Computed values

Within rev-vdW-DF2//r2SCAN+rVV10, the reaction MoOF4 → MoOF3* + F* at a full inhibitor layer of acetylacetone (enol) (bound by Hacac + NH2* → C5H7O2* + NH3; 3.4 per nm²), less one molecule per cell, on amorphous Si<sub>3</sub>N<sub>4</sub> with surface densities of 4.3 NH<sub>2</sub> and 4.3 NH per nm² (1.16 nm² surface unit cell) (remark: not checked against measurements; an unconfirmed saddle; its edge-sharing tetrahedra may be unusually reactive; one patch of a glass that a learned potential made; other bonds change too; the slab has a lower form) is found to have a ΔE<sub>TS</sub> (vs. separated reactants) of 0.91 eV, an activation barrier from the adsorbed state of 1.97 eV and a shift of the transition-state energy by the inhibitor, inhibited less uninhibited surface, each at its best site of 1.18 eV.

The reaction MoOCl4 → MoOCl3* + Cl* at a full inhibitor layer of acetic acid (bound by AcOH → C2H3O2* + ½ H2; 7.4 per nm²) on pristine W(110) (1.48 nm² surface unit cell) was studied in rev-vdW-DF2//r2SCAN+rVV10 (remark: not checked against measurements; the inhibitors move aside, over an unknown barrier; the top may be a constrained point on the way into the layer), where its ΔE<sub>TS</sub> (vs. separated reactants) equals 0.88 eV.

Within rev-vdW-DF2//r2SCAN+rVV10, the reaction Ru(acac)2(CO)2 → Ru(acac)2(CO)* + CO (Ru(acac)2(CO)2 = bis(acetylacetonato)dicarbonylruthenium) at a full inhibitor layer of bis(dimethylamino)dimethylsilane (bound by SiMe2(NMe2)2 + H* → SiC4H12N* + C2H7N; 2.1 per nm²), less one molecule per cell, on amorphous SiO2 with 4.1 OH per nm² (1.45 nm² cell) (remark: not checked against measurements; an unconfirmed saddle; one patch of a glass that a learned potential made; the reference layer relaxed to a lower form; the slab has a lower form) is found to have a ΔE<sub>TS</sub> (vs. separated reactants) of 1.61 eV, an activation barrier from the adsorbed state of 2.56 eV and a shift of the transition-state energy by the inhibitor, inhibited less uninhibited surface, each at its best site of 0.69 eV.

The reaction [C4H9S]* + Ru(EtCp)2 → EtCp* + [C4H9S]Ru(EtCp) (Ru(EtCp)2 = bis(ethylcyclopentadienyl)ruthenium) at a full inhibitor layer of butanethiol (bound by BuSH → C4H9S* + ½ H2; 5.7 per nm²), less one molecule per cell, on pristine Ru(0001) (1.57 nm² surface unit cell) was studied in optB88-vdW//r2SCAN+rVV10 (remark: not checked against measurements; an inhibitor lifts off the surface, over an unknown barrier; includes a rearrangement of the surface; its electronic state is in doubt; the top may be a constrained point on the way into the layer), where its ΔE<sub>TS</sub> (vs. separated reactants) equals 2.02 eV.

The reaction [C5H13O2Si]* + Mo(PhEt)2 → [C5H13O2Si]Mo(PhEt)* + PhEt (Mo(PhEt)2 = bis(ethylbenzene)molybdenum) at a full inhibitor layer of trimethoxy(propyl)silane (bound by Si(nPr)(OMe)3 → SiC5H13O2* + CH2O* + ½ H2; 2.0 per nm²) on pristine Mo(110) (1.54 nm² surface unit cell) was studied in rev-vdW-DF2//r2SCAN+rVV10 (remark: not checked against measurements; from a constrained structure, not a true saddle), where its ΔE<sub>TS</sub> (vs. separated reactants) equals 1.10 eV and its activation barrier from the adsorbed state equals 1.84 eV.

The reaction O-[C4H12NSi]* + MoO2Cl2 → O-MoOCl2(O[C4H12NSi])* at a full inhibitor layer of (dimethylamino)trimethylsilane (bound by SiMe3(NMe2) → SiC4H12N* + CH3*; 0.9 per nm²) on clean, unfunctionalized surface of amorphous Al<sub>2</sub>O<sub>3</sub> (1.11 nm² surface unit cell) was studied in rev-vdW-DF2//r2SCAN+rVV10 (remark: not checked against measurements; an unconfirmed saddle; one patch of a glass that a learned potential made), where its ΔE<sub>TS</sub> (vs. separated reactants) equals 1.14 eV and its activation barrier from the adsorbed state equals 2.66 eV.

The reaction O-H* + Mo(NtBu)2(NMe2)2 → O-Mo(NtBu)(NHtBu)(NMe2)2* (Mo(NtBu)2(NMe2)2 = bis(tert-butylimido)bis(dimethylamido)molybdenum) on non-crystalline Ta<sub>2</sub>O<sub>5</sub> with 4.7 surface OH groups per square nanometer (1.27 nm² surface unit cell) was studied in ωB97M-V//r2SCAN+rVV10 (remark: r2SCAN+rVV10 missed its lab check on barriers; crowded by its periodic images; one patch of a glass that a learned potential made; the slab has a lower form), where its ΔE<sub>TS</sub> (vs. separated reactants) equals -1.13 eV.

The reaction B-N + NH3 → B-NH2 + H-N of one molecule with one B-N bond in SiBCN (amorphous, 8 at% H, model formula Si<sub>28</sub>B<sub>24</sub>N<sub>54</sub>C<sub>8</sub>H<sub>10</sub>) (at a representative 1.58 Å B–N bond, attacked B coordinated by 3 N, leaving N by 3 B and 1 Si at 103°, 106° and 136° to the bond) was studied in r2SCAN on r2SCAN+rVV10 geometries (remark: barely checked against measurements; the glass is a bond-switching model; this glass's gap and easiest reactions may be those of defects; probably about 0.2 eV too low, to judge by coupled cluster on molecules), where its E<sub>TS</sub> (vs. free gas + empty glass) equals 2.09 eV.

The reaction O-H* + Zr(NMe2)4 → O-Zr(NMe2)3* + HNMe2 (Zr(NMe2)4 = tetrakis(dimethylamido)zirconium) on hydroxylated ZrO<sub>2</sub>(-111) in the monoclinic phase, with 4.5 bridging OH/nm² (1.33 nm² surface unit cell) was studied in optB88-vdW//r2SCAN+rVV10 (remark: r2SCAN+rVV10 missed its lab check on barriers; a lower path may exist), where its ΔE<sub>TS</sub> (vs. separated reactants) equals -2.34 eV.

Within r2SCAN+rVV10, the reaction Ru(tmm)(CO)3 → Ru(tmm)(CO)2* + CO (Ru(tmm)(CO)3 = tricarbonyl(trimethylenemethane)ruthenium) at a full inhibitor layer of 3-hexyne (bound by hexyne + H* → C6H11*; 2.5 per nm²) on non-crystalline HfO<sub>2</sub> with 6.7 surface OH groups per square nanometer (1.19 nm² surface unit cell) (remark: not checked against measurements; a higher saddle may lie on the way; from a constrained structure, not a true saddle; one patch of a glass that a learned potential made) is found to have a ΔE<sub>TS</sub> (vs. separated reactants) of 2.96 eV, an activation barrier from the adsorbed state of 3.58 eV and a shift of the transition-state energy by the inhibitor, inhibited less uninhibited surface, each at its best site of 2.25 eV.

Within optB88-vdW//r2SCAN+rVV10, the reaction Hacac → acac* + H* (by O-H scission; Hacac = acetylacetone (enol)) on wurtzite CoO(0001) with 5.7 bridging OH per nm² (a model of cobalt's native oxide) (1.40 nm² cell) (remark: r2SCAN+rVV10 missed its lab check on barriers; a higher saddle may lie on the way; the saddle may be that of another motion; this method nearly closes the oxide's gap) is found to have a ΔE<sub>TS</sub> (vs. separated reactants) of -1.40 eV and a largest barrier from any local minimum along the path of 0.03 eV.

Within rev-vdW-DF2//r2SCAN+rVV10, the reaction O-[C6H11]* + HfCl4 → O-HfCl3* + [C6H11]Cl at a full inhibitor layer of 3-hexyne (bound by hexyne + H* → C6H11*; 2.8 per nm²), less one molecule per cell, on Cu<sub>2</sub>O(100) with 5.6×10¹⁴ cm⁻² bridging OH (copper native oxide model) (1.43 nm² surface unit cell) (remark: not checked against measurements; a higher saddle may lie on the way; a surface atom is drawn up, over an unknown barrier; an unconfirmed saddle; other bonds change too) is found to have a ΔE<sub>TS</sub> (vs. separated reactants) of 2.28 eV and an activation barrier from the adsorbed state of 3.23 eV.